Simulation summary

Formula  Symmetry  Functional  Result
Os3UCe2  R-3m  DFT (r2SCAN)  imaginary part of the interband dielectric function at 0.5 eV 69; imaginary part of the interband dielectric function at 0.75 eV 61; imaginary part of the interband dielectric function at 1 eV 53; imaginary part of the interband dielectric function at 1.25 eV 41; imaginary part of the interband dielectric function at 1.5 eV 34; imaginary part of the interband dielectric function at 2 eV 29
Mo5Ti2  R-3m  DFT (r2SCAN)  imaginary part of the interband dielectric function at 3 eV 20; imaginary part of the interband dielectric function at 5 eV 16
YScNiPt  F-43m  DFT (r2SCAN)  imaginary part of the interband dielectric function at 0.5 eV 29; imaginary part of the interband dielectric function at 0.75 eV 13; imaginary part of the interband dielectric function at 1 eV 15; imaginary part of the interband dielectric function at 1.25 eV 14; imaginary part of the interband dielectric function at 1.5 eV 9.2; imaginary part of the interband dielectric function at 2 eV 9.0
niobium ditelluride  R3m  r2SCAN+rVV10  imaginary part of the interband dielectric function at 0.5 eV 4.1; imaginary part of the interband dielectric function at 0.75 eV 7.9; imaginary part of the interband dielectric function at 1 eV 7.9; imaginary part of the interband dielectric function at 1.25 eV 8.8; imaginary part of the interband dielectric function at 1.5 eV 7.1; imaginary part of the interband dielectric function at 2 eV 7.7
CoHfLa  P4/nmm  DFT (r2SCAN)  imaginary part of the interband dielectric function at 0.5 eV 41; imaginary part of the interband dielectric function at 0.75 eV 18; imaginary part of the interband dielectric function at 1 eV 16; imaginary part of the interband dielectric function at 1.25 eV 20; imaginary part of the interband dielectric function at 1.5 eV 23; imaginary part of the interband dielectric function at 2 eV 22
GaZr2Hf  P4/mmm  DFT (r2SCAN)  imaginary part of the interband dielectric function at 0.5 eV 66; imaginary part of the interband dielectric function at 0.75 eV 60; imaginary part of the interband dielectric function at 1 eV 57; imaginary part of the interband dielectric function at 1.25 eV 39; imaginary part of the interband dielectric function at 1.5 eV 32; imaginary part of the interband dielectric function at 2 eV 22
Al2AuPdSr  P4/nmm  DFT (r2SCAN)  imaginary part of the interband dielectric function at 0.5 eV 108; imaginary part of the interband dielectric function at 0.75 eV 51; imaginary part of the interband dielectric function at 1 eV 38; imaginary part of the interband dielectric function at 1.25 eV 29; imaginary part of the interband dielectric function at 1.5 eV 20; imaginary part of the interband dielectric function at 2 eV 11
SrCa4Pd  Immm  DFT (r2SCAN)  imaginary part of the interband dielectric function at 3 eV 2.3; imaginary part of the interband dielectric function at 5 eV 2.2
LaRh2IrB  P4/mmm  DFT (r2SCAN)  imaginary part of the interband dielectric function at 3 eV 15; imaginary part of the interband dielectric function at 5 eV 12
Ni6Mg3Si2  Im-3m  DFT (r2SCAN)  imaginary part of the interband dielectric function at 0.5 eV 30; imaginary part of the interband dielectric function at 0.75 eV 45; imaginary part of the interband dielectric function at 1 eV 43; imaginary part of the interband dielectric function at 1.25 eV 35; imaginary part of the interband dielectric function at 1.5 eV 26; imaginary part of the interband dielectric function at 2 eV 18
SnPd4Ge3  Pm  DFT (r2SCAN)  imaginary part of the interband dielectric function at 0.5 eV 51; imaginary part of the interband dielectric function at 0.75 eV 35; imaginary part of the interband dielectric function at 1 eV 29; imaginary part of the interband dielectric function at 1.25 eV 26; imaginary part of the interband dielectric function at 1.5 eV 24; imaginary part of the interband dielectric function at 2 eV 24
La6SbTe3S2  C2/m  r2SCAN+rVV10  imaginary part of the interband dielectric function at 3 eV 5.0; imaginary part of the interband dielectric function at 5 eV 7.9
SnPd2Y5  I4/mcm  DFT (r2SCAN)  imaginary part of the interband dielectric function at 0.5 eV 65; imaginary part of the interband dielectric function at 0.75 eV 47; imaginary part of the interband dielectric function at 1 eV 35; imaginary part of the interband dielectric function at 1.25 eV 25; imaginary part of the interband dielectric function at 1.5 eV 19; imaginary part of the interband dielectric function at 2 eV 15
In2Zn2Mg7  C2/m  DFT (r2SCAN)  imaginary part of the interband dielectric function at 0.5 eV 188; imaginary part of the interband dielectric function at 0.75 eV 112; imaginary part of the interband dielectric function at 1 eV 82; imaginary part of the interband dielectric function at 1.25 eV 52; imaginary part of the interband dielectric function at 1.5 eV 37; imaginary part of the interband dielectric function at 2 eV 18
In2Au6Ca  C2/m  DFT (r2SCAN)  imaginary part of the interband dielectric function at 3 eV 7.6; imaginary part of the interband dielectric function at 5 eV 4.7
Ta2YbBa3O9  P-3m1  DFT (r2SCAN)  imaginary part of the interband dielectric function at 3 eV 0.05; imaginary part of the interband dielectric function at 5 eV 2.1